First-principles data

Within r²SCAN, Hf10FeSb5 (I422) is found to have a states at the Fermi level per eV per atom of its element (Hf 5d) of 0.77, a states at the Fermi level per eV per atom of its element (Fe 3d) of 1.08, a states at the Fermi level per eV per atom of its element (Sb 5s) of 0.011 and a states at the Fermi level per eV per atom of its element (Sb 5p) of 0.087.

Within r²SCAN, Ca$_2$Ga$_7$Al (P$\bar{4}$m2) is found to have a states at the Fermi level per eV per atom of its element (Ca 3d) of 0.14, a states at the Fermi level per eV per atom of its element (Ga 4s) of 0.049, a states at the Fermi level per eV per atom of its element (Ga 4p) of 0.16 and a states at the Fermi level per eV per atom of its element (Al 3p) of 0.13.

Ti$_8$CuSb$_2$ (C2/m) was studied in r²SCAN, where its states at the Fermi level per eV per atom of its element (Ti 3d) equals 0.90, its states at the Fermi level per eV per atom of its element (Cu 3d) equals 0.068, its states at the Fermi level per eV per atom of its element (Sb 5s) equals 0.012 and its states at the Fermi level per eV per atom of its element (Sb 5p) equals 0.087.

Within r²SCAN, Hf$_3$MnNi$_{12}$ (P4/mmm) is found to have a states at the Fermi level per eV per atom of its element (Hf 5d) of 0.12, a states at the Fermi level per eV per atom of its element (Mn 3d) of 0.24 and a states at the Fermi level per eV per atom of its element (Ni 3d) of 0.26.

Within r²SCAN, LiYPd$_2$P$_2$ (P$\bar{3}$m1) is found to have a states at the Fermi level per eV per atom of its element (Y 4d) of 0.46, a states at the Fermi level per eV per atom of its element (Pd 4d) of 0.36 and a states at the Fermi level per eV per atom of its element (P 3p) of 0.48.

SrMgRh (I4/mmm) was studied in r²SCAN, where its states at the Fermi level per eV per atom of its element (Sr 4d) equals 0.48 and its states at the Fermi level per eV per atom of its element (Rh 4d) equals 0.35.

Within r²SCAN, Ba$_2$Ir$_2$Si$_2$B (C2/m) is found to have a states at the Fermi level per eV per atom of its element (Ba 5d) of 0.37, a states at the Fermi level per eV per atom of its element (Ir 5d) of 0.28, a states at the Fermi level per eV per atom of its element (Si 3p) of 0.30 and a states at the Fermi level per eV per atom of its element (B 2p) of 0.18.

Within r²SCAN, fcc Ir (Fm-3m) is found to have a states at the Fermi level per eV per atom of its element (Ir 5d) of 0.83.

Mn$_5$B$_2$P (I4/mcm) was studied in r²SCAN, where its states at the Fermi level per eV per atom of its element (Mn 3d) equals 0.77, its states at the Fermi level per eV per atom of its element (B 2p) equals 0.094 and its states at the Fermi level per eV per atom of its element (P 3p) equals 0.26.

Within r²SCAN, Ta$_2$Nb$_3$In (P4/mmm) is found to have a states at the Fermi level per eV per atom of its element (Ta 5d) of 0.75, a states at the Fermi level per eV per atom of its element (Nb 4d) of 0.72, a states at the Fermi level per eV per atom of its element (In 5s) of 0.043 and a states at the Fermi level per eV per atom of its element (In 5p) of 0.34.

Y$_3$Mg$_3$RhIrCu (P$\bar{6}$) was studied in r²SCAN, where its states at the Fermi level per eV per atom of its element (Y 4d) equals 0.91, its states at the Fermi level per eV per atom of its element (Rh 4d) equals 0.35, its states at the Fermi level per eV per atom of its element (Ir 5d) equals 0.30 and its states at the Fermi level per eV per atom of its element (Cu 3d) equals 0.075.

Within r²SCAN, Pd8Cu2Al (C2/m) is found to have a states at the Fermi level per eV per atom of its element (Pd 4d) of 0.92, a states at the Fermi level per eV per atom of its element (Cu 3d) of 0.24 and a states at the Fermi level per eV per atom of its element (Al 3p) of 0.17.

HfPdAg (C2/m) was studied in r²SCAN, where its states at the Fermi level per eV per atom of its element (Hf 5d) equals 0.55, its states at the Fermi level per eV per atom of its element (Pd 4d) equals 0.090 and its states at the Fermi level per eV per atom of its element (Ag 4d) equals 0.031.

Within r²SCAN, SrCaGa3 (Cmcm) is found to have a states at the Fermi level per eV per atom of its element (Sr 4d) of 0.42, a states at the Fermi level per eV per atom of its element (Ca 3d) of 0.34, a states at the Fermi level per eV per atom of its element (Ga 4s) of 0.008 and a states at the Fermi level per eV per atom of its element (Ga 4p) of 0.50.

Within r²SCAN, Hf$_3$ZrC$_2$Se$_2$ (P3m1) is found to have a states at the Fermi level per eV per atom of its element (Hf 5d) of 0.26, a states at the Fermi level per eV per atom of its element (Zr 4d) of 0.34, a states at the Fermi level per eV per atom of its element (C 2p) of 0.028 and a states at the Fermi level per eV per atom of its element (Se 4p) of 0.022.

SrNiIn5 (P4/mmm) was studied in r²SCAN, where its states at the Fermi level per eV per atom of its element (Sr 4d) equals 0.36, its states at the Fermi level per eV per atom of its element (Ni 3d) equals 0.45, its states at the Fermi level per eV per atom of its element (In 5s) equals 0.078 and its states at the Fermi level per eV per atom of its element (In 5p) equals 0.30.

Within r²SCAN, La3CuSn3 (C2/m) is found to have a states at the Fermi level per eV per atom of its element (La 5d) of 0.70, a states at the Fermi level per eV per atom of its element (La 4f) of 0.050, a states at the Fermi level per eV per atom of its element (Cu 3d) of 0.071, a states at the Fermi level per eV per atom of its element (Sn 5s) of 0.014 and a states at the Fermi level per eV per atom of its element (Sn 5p) of 0.22.

Cu$_2$Ag$_7$ (I4/mmm) was studied in r²SCAN, where its states at the Fermi level per eV per atom of its element (Cu 3d) equals 0.079 and its states at the Fermi level per eV per atom of its element (Ag 4d) equals 0.040.

Within r²SCAN, La$_3$Ni$_2$Cu$_2$Ge$_2$Si$_2$ (Immm) is found to have a states at the Fermi level per eV per atom of its element (La 5d) of 0.63, a states at the Fermi level per eV per atom of its element (La 4f) of 0.078, a states at the Fermi level per eV per atom of its element (Ni 3d) of 0.63, a states at the Fermi level per eV per atom of its element (Cu 3d) of 0.11, a states at the Fermi level per eV per atom of its element (Ge 4s) of 0.014 and a states at the Fermi level per eV per atom of its element (Ge 4p) of 0.44.

Within r2SCAN+rVV10, BaSrCu$_2$Sb$_2$ (P$\bar{3}$m1) is found to have a states at the Fermi level per eV per atom of its element (Ba 5d) of 0.22, a states at the Fermi level per eV per atom of its element (Sr 4d) of 0.033, a states at the Fermi level per eV per atom of its element (Cu 3d) of 0.007, a states at the Fermi level per eV per atom of its element (Sb 5s) of 0.00 and a states at the Fermi level per eV per atom of its element (Sb 5p) of 0.020.

BaTi$_2$As$_2$O (P4/mmm) was studied in r²SCAN, where its states at the Fermi level per eV per atom of its element (Ba 5d) equals 0.061, its states at the Fermi level per eV per atom of its element (Ti 3d) equals 0.51, its states at the Fermi level per eV per atom of its element (As 4s) equals 0.012, its states at the Fermi level per eV per atom of its element (As 4p) equals 0.12 and its states at the Fermi level per eV per atom of its element (O 2p) equals 0.017.

Within r²SCAN, Sr3Pd2Sn3 (Cmcm) is found to have a states at the Fermi level per eV per atom of its element (Sr 4d) of 0.59, a states at the Fermi level per eV per atom of its element (Pd 4d) of 0.37, a states at the Fermi level per eV per atom of its element (Sn 5s) of 0.046 and a states at the Fermi level per eV per atom of its element (Sn 5p) of 0.98.

Within r²SCAN, Sc$_2$NiAg (Fm$\bar{3}$m) is found to have a states at the Fermi level per eV per atom of its element (Sc 3d) of 0.76, a states at the Fermi level per eV per atom of its element (Ni 3d) of 0.51 and a states at the Fermi level per eV per atom of its element (Ag 4d) of 0.079.

Within r²SCAN, Gd3Mg3AuTl2 (P-62m) is found to have a states at the Fermi level per eV per atom of its element (Gd 5d) of 0.68, a states at the Fermi level per eV per atom of its element (Gd 4f) of 0.029, a states at the Fermi level per eV per atom of its element (Au 5d) of 0.027, a states at the Fermi level per eV per atom of its element (Tl 6s) of 0.009 and a states at the Fermi level per eV per atom of its element (Tl 6p) of 0.43.